## Pb6S5Se (No. 12), +1.6% uniaxial strain along [100]
HSE06 results
cell volume per atom: 27.2 A^3/atom

## CdPb4S5 (I4/mmm), -2% uniaxial strain along [100]
HSE06 results
c: 29.39 Å
ρ: 7.173 g cm⁻³
average distance from each atom to its closest neighbor: 2.731 Å
shortest S–X distance (X in the first shell): 2.603 Å
distance from sulfur to the furthest atom in its first coordination sphere: 3.293 Å
average transverse strain: 0.582 %

## PdNi2Cd (P4/mmm)
r2SCAN results
longitudinal wave velocity of the polycrystalline aggregate: 4.791 km s⁻¹
S-wave velocity of the polycrystalline material: 2.349 km s⁻¹
elastic Debye temperature θ_D: 327.1 K

## TiMnCo4Sn2 (No. 129)
r2SCAN results
electronic density of states near the Fermi level (within about 0.4 eV): 0.345 states/eV per atom
spin polarization P close to the Fermi level: 48.96 %
maximum local spin moment: 3.504 μB

## Rh3Ni3Ru2Al8 (P4/mmm), +1% biaxial strain in the (001) plane
HISS results
theoretical E_g: 0.00 eV

## Sn2TiS6 (No. 162)
HSE06 results
theoretical E_g: 0.98 eV

## Ba4SbTe2I (I4/mmm)
LAK results
directionally averaged hole effective mass (harmonic mean): 0.469 m_0

## La3MnAlS7 (No. 173), no spin
PBEsol results
cell volume per atom: 21.3 A^3/atom

## CuGe2SSe2 (P3m1)
PET-MAD-S 1.6 (machine-learned potential) results
cell volume per atom: 19.2 A^3/atom

## Cd2HfTiO6 (R3), +3% uniaxial strain along [0001]
N12 results
total energy per atom referenced to zero strain: 4.873 meV atom⁻¹
uniaxial normal stress (compression negative): 4.561 GPa

## UHg2 (P6/mmm)
LDA results
remark: without LO-TO splitting
highest Γ-point phonon frequency: 124 1/cm

## MgSc4Co5 (No. 123)
r2SCAN results
formation energy from the elements: -0.15 eV/atom

## NbPt6Sn (P4/mmm)
PET-OMat-S (machine-learned potential) results
bulk modulus K: 206 GPa

## ScB4N5 (I-4)
PBEsol results
theoretical E_g: 3.37 eV

## Hf3IrPdIn3 (No. 174)
r2SCAN results
electronic density of states near the Fermi level (within about 0.2 eV): 0.362 states/eV per atom

## Ge3Si4 (No. 12), on the lattice of Pt3Si4
r2SCAN results
electronic density of states near the Fermi level (within about 0.2 eV): 0.367 states/eV per atom

## Ti3Fe8Al (P3m1)
PBEsol results
electronic density of states near the Fermi level (within about 0.4 eV): 1.177 states/eV per atom
spin polarization P close to the Fermi level: -6.46 %
maximum local spin moment: 1.167 μB

## Sc3CoGa (No. 194)
r2SCAN results
theoretical E_g: 0.00 eV

## ordered Sn0.375Ge0.625Se (No. 8), Cm order with 75% unlike pairs
r2SCAN+rVV10 results
formation energy from the elements: -0.30 eV/atom

## ZrRu3N4 (Cmmm), at 3 GPa
r2SCAN results
distance from ruthenium to the furthest atom in its first coordination sphere: 2.183 Å
relative volume variation: -0.954 %

## CoIrAl (F-43m), spins up-up-down
LDA results
total magnetic moment per atom: 0.25 μB/atom

## Ca3Ag2Sn2As4 (No. 164), +0.5% biaxial strain in the (0001) plane
LDA results
electronic density of states near the Fermi level (within about 0.4 eV): 0.155 states/eV per atom

## Mg2PtO4 (No. 65)
HSE06 results
CBM effective mass: 0.70 m_0

## Ni2Te3 (No. 166), at 4.5 GPa
rev-vdW-DF2 results
electronic density of states near the Fermi level (within about 0.2 eV): 0.554 states/eV per atom